| crystal | symmetry | functional | intensity reflection coefficient at 450 nm [%] | intensity reflection coefficient at 550 nm [%] | intensity reflection coefficient at 633 nm [%] | intensity reflection coefficient at 650 nm [%] |
|---|---|---|---|---|---|---|
| CdF₆NaRb₂ | Fm3̄m, No. 225 | r2SCAN | 30 | 21 | 9 | 7 |
| AlSrZn₁₁ | C2/m, No. 12 | r2SCAN | 76 | 76 | 75 | 75 |
| CuInSSe | R3m, No. 160 | r2SCAN | 26 | 23 | 24 | 24 |
| Ba4Cu3Ga | Pmm2 | r2SCAN | 40 | 55 | 58 | 58 |
| B₂Ni₇Sc₃ | P6₃/mmc, No. 194 | r2SCAN | 52 | 58 | 61 | 62 |
| NiSe2 | P-3m1 | r²SCAN+rVV10 | 62 | 65 | 62 | 62 |
| PtS₃Se₄Y₈ | R3̄m, No. 166 | r2SCAN | 26 | 32 | 40 | 43 |
| Ga₃Ni₂Ru | P4/mmm, No. 123 | r2SCAN | 40 | 48 | 52 | 54 |
| ZrBe5 | P6/mmm | r2SCAN | 48 | 48 | 49 | 49 |
| Mg₃PtRh₂ | P4/mmm, No. 123 | r2SCAN | 56 | 63 | 65 | 65 |
| AlRh₂Ta | I4/mmm, No. 139 | r2SCAN | 51 | 50 | 49 | 49 |
| Ni₂Sn₃Y₃ | Cmcm, No. 63 | r2SCAN | 45 | 45 | 47 | 46 |
| LaAuSbS | R-3m | r²SCAN+rVV10 | 40 | 38 | 35 | 34 |
| CuPd₆Sb | P4/mmm, No. 123 | r2SCAN | 59 | 62 | 64 | 64 |
| BaIrSn₃ | I4mm, No. 107 | r2SCAN | 48 | 49 | 52 | 54 |
| Ti6BAs2 | P-62m | r2SCAN | 42 | 50 | 59 | 59 |